Calculated properties

* non-crystalline Ta<sub>2</sub>O<sub>5</sub> with 4.7 surface OH groups per square nanometer, reaction C6H6N* + H2 → aniline + H* at a full inhibitor layer of aniline (bound by aniline + OH* → C6H6N* + H2O; 3.9 per nm²), 1.27 nm² surface unit cell: r2SCAN+rVV10 (remark: one patch of a glass that a learned potential made; the slab has a lower form) d_H-Ta (new bond, product state) 1.94 Å